[RPBE//r2SCAN+rVV10] clean strained Ge(001)-(2×1), ε_∥ = +1.5%, reaction BH3(g) → BH2* + H* (dissociative adsorption) at the two atoms of one dimer (bare Ge and bare Ge), 2.64 nm² cell (remark: not checked against measurements; other bonds change too): reaction energy with the separated reactants as the zero of energy, to the product = -0.90 eV
[DD-PBE0 on HSE06 geometries] alpha-Al2O3 [R-3c], Cl on O's site next to a vacancy of O, charge 0, spin 1/2, about C1 symmetry, nucleus: Al with 5 O at 1.86 to 2.05 Å, 2.43 Å from the atom with the most spin (remark: the isotropic part lacks core polarization): isotropic hyperfine parameter a for ²⁷Al = 543 MHz, ²⁷Al dipolar hyperfine coupling b (A_∥ = a_iso + 2b) = 22.9 MHz
[r2SCAN meta-GGA] wurtzite GaN alloyed with Sr and Hf at 25% and 25% of the cation sites, respectively, stress-free, one quasi-random Ga24Sr12Hf12N48 cell (remark: the same calculation in r2SCAN+rVV10 missed its lab check): ε_xx^∞ (x ⊥ c) = 5.94, high-frequency dielectric constant parallel to the c axis = 6.01
[r2SCAN-D4//ωB97X-D3(BJ)] gas-phase DEA reaction CHF2 + e⁻ → CF2 + H⁻ (remark: not checked against measurements): thermodynamic energy threshold E_thr at 0 K = 2.28 eV